First-principles data

Crystal & Symmetry & Theory & Remark & Enthalpy of mixing ΔH_mix from the I4/mmm end members BaMg2Bi2 and CaMg2Bi2 [meV atom⁻¹] \\
\hline
Bi4Mg4CaBa & Cmmm & DFT (r2SCAN) & doubtful: the cell and its end members may not have kept one structure & 4.991 \\